Calculated properties

Task: estimate the ωB97M-V/SMD//B3LYP-D4 result for the first intermediate in the aqueous cleavage of the W-O bond of WO2(OH)-OWO2OH (a cluster model of WO3) by F⁻ (4 further explicit waters, etchant at 1 mol/L, a path on which the metal first binds the new group; at this point: with the bond whole and a new group other than water on the metal).
Answer: WBI of the W–O bond to the leaving group 0.74, IAO charge on the central W atom 2.08 e, charge of the departing O atom in the intrinsic atomic orbital basis -0.84 e and Wiberg bond index of the newly formed W–F bond 0.34